First-principles data

[r²SCAN] Sc3ZrNi2 (Pmc21): ε_2 at 3 eV excluding the intraband (Drude) term = 16, ε_2 at 5 eV excluding the intraband (Drude) term = 7.4
[r²SCAN] Hf₆AuSn (Pm3̄): ε_2 at 3 eV excluding the intraband (Drude) term = 10, ε_2 at 5 eV excluding the intraband (Drude) term = 8.4
[r2SCAN+rVV10] CaInBi (Pnma): ε_2 at 3 eV excluding the intraband (Drude) term = 16, ε_2 at 5 eV excluding the intraband (Drude) term = 5.7
[r²SCAN] LaCu6Zn6 (Immm): ε_2 at 3 eV excluding the intraband (Drude) term = 8.1, ε_2 at 5 eV excluding the intraband (Drude) term = 6.7
[r²SCAN] Ba₂Mg₃In (R3̄m): ε_2 at 0.5 eV excluding the intraband (Drude) term = 81, ε_2 at 0.75 eV excluding the intraband (Drude) term = 66, ε_2 at 1 eV excluding the intraband (Drude) term = 32, ε_2 at 1.25 eV excluding the intraband (Drude) term = 18, ε_2 at 1.5 eV excluding the intraband (Drude) term = 15, ε_2 at 2 eV excluding the intraband (Drude) term = 13
[r2SCAN+rVV10] Zr₃BiTe (P2₁/m): ε_2 at 0.5 eV excluding the intraband (Drude) term = 45, ε_2 at 0.75 eV excluding the intraband (Drude) term = 36, ε_2 at 1 eV excluding the intraband (Drude) term = 30, ε_2 at 1.25 eV excluding the intraband (Drude) term = 25, ε_2 at 1.5 eV excluding the intraband (Drude) term = 22, ε_2 at 2 eV excluding the intraband (Drude) term = 16
[r²SCAN] TaNi₂Ru (I4/mmm): ε_2 at 0.5 eV excluding the intraband (Drude) term = 52, ε_2 at 0.75 eV excluding the intraband (Drude) term = 36, ε_2 at 1 eV excluding the intraband (Drude) term = 36, ε_2 at 1.25 eV excluding the intraband (Drude) term = 45, ε_2 at 1.5 eV excluding the intraband (Drude) term = 42, ε_2 at 2 eV excluding the intraband (Drude) term = 29
[r²SCAN] HfCu4In (F-43m): ε_2 at 0.5 eV excluding the intraband (Drude) term = 8.9, ε_2 at 0.75 eV excluding the intraband (Drude) term = 5.5, ε_2 at 1 eV excluding the intraband (Drude) term = 14, ε_2 at 1.25 eV excluding the intraband (Drude) term = 71, ε_2 at 1.5 eV excluding the intraband (Drude) term = 68, ε_2 at 2 eV excluding the intraband (Drude) term = 36
[r²SCAN] SrIrPt (Imma): ε_2 at 3 eV excluding the intraband (Drude) term = 9.7, ε_2 at 5 eV excluding the intraband (Drude) term = 6.0
[r²SCAN] TiAl₁₄ (P4₂/mnm): ε_2 at 0.5 eV excluding the intraband (Drude) term = 234, ε_2 at 0.75 eV excluding the intraband (Drude) term = 146, ε_2 at 1 eV excluding the intraband (Drude) term = 115, ε_2 at 1.25 eV excluding the intraband (Drude) term = 87, ε_2 at 1.5 eV excluding the intraband (Drude) term = 63, ε_2 at 2 eV excluding the intraband (Drude) term = 39
[r2SCAN+rVV10] La₂AsBr₂ (P3̄m1): ε_2 at 0.5 eV excluding the intraband (Drude) term = 0.05, ε_2 at 0.75 eV excluding the intraband (Drude) term = 0.39, ε_2 at 1 eV excluding the intraband (Drude) term = 0.36, ε_2 at 1.25 eV excluding the intraband (Drude) term = 0.52, ε_2 at 1.5 eV excluding the intraband (Drude) term = 3.6, ε_2 at 2 eV excluding the intraband (Drude) term = 1.6
[r²SCAN] Ca₂Pd₂Al (Fdd2): ε_2 at 0.5 eV excluding the intraband (Drude) term = 96, ε_2 at 0.75 eV excluding the intraband (Drude) term = 64, ε_2 at 1 eV excluding the intraband (Drude) term = 39, ε_2 at 1.25 eV excluding the intraband (Drude) term = 25, ε_2 at 1.5 eV excluding the intraband (Drude) term = 20, ε_2 at 2 eV excluding the intraband (Drude) term = 9.2
[r²SCAN] Mg₄Rh₃Au (R3̄m): ε_2 at 0.5 eV excluding the intraband (Drude) term = 21, ε_2 at 0.75 eV excluding the intraband (Drude) term = 21, ε_2 at 1 eV excluding the intraband (Drude) term = 25, ε_2 at 1.25 eV excluding the intraband (Drude) term = 29, ε_2 at 1.5 eV excluding the intraband (Drude) term = 26, ε_2 at 2 eV excluding the intraband (Drude) term = 18
[r²SCAN] SrMg₂GaSi (I4mm): ε_2 at 3 eV excluding the intraband (Drude) term = 13, ε_2 at 5 eV excluding the intraband (Drude) term = 5.3
[r²SCAN] Y₃RuCu₂ (P4/mmm): ε_2 at 0.5 eV excluding the intraband (Drude) term = 58, ε_2 at 0.75 eV excluding the intraband (Drude) term = 30, ε_2 at 1 eV excluding the intraband (Drude) term = 25, ε_2 at 1.25 eV excluding the intraband (Drude) term = 20, ε_2 at 1.5 eV excluding the intraband (Drude) term = 16, ε_2 at 2 eV excluding the intraband (Drude) term = 15
[r²SCAN] BaRhInGe (P4/nmm): ε_2 at 3 eV excluding the intraband (Drude) term = 7.6, ε_2 at 5 eV excluding the intraband (Drude) term = 5.5